Calculated properties

r²SCAN run on HfZrSn (No. 129) finished: calculated band gap E_g = 0.00 eV
TASK run on KBr2 (No. 12) finished: calculated band gap E_g = 2.96 eV
SOGGA11-X run on CsTl2NbSe4 (No. 121) finished: calculated band gap E_g = 4.56 eV
HISS run on SrMgZn2F8(100) slab (No. 65), 10.1 Å film finished: calculated band gap E_g = 7.06 eV